First-principles data

Crystal  Case  Functional  Remark  log10 of the net turnover frequency in s⁻¹ at 150 °C, neglecting competing reactions  log10 of the net turnover frequency in s⁻¹ at 250 °C, neglecting competing reactions  log10 of the net turnover frequency in s⁻¹ at 350 °C, neglecting competing reactions  log10 of the net turnover frequency in s⁻¹ at 450 °C, neglecting competing reactions
methylated a-SiO$_{2}$ (SiOCH model, 2.8 Si-CH$_{3}$/nm², 1.4 OH/nm²) after the reaction O-H* + MoOF$_{4}$ → O-MoOF$_{3}$* + HF  reaction MoOF3* + H2 → MoHF3(OH)*, in-plane cell area 1.45 nm², pressure of the gas 10 Pa  transition-state theory on r2SCAN+rVV10  not checked against measurements; one patch of a glass that a learned potential made; the adsorbed and transition states count from slightly different forms of the surface; the product can fall back, so it assumes a further step that takes 1 s; the reference surface relaxed to a lower form; the slab may have a lower form; with estimated vibrations  -24.4  -22.0  -20.3  -19.2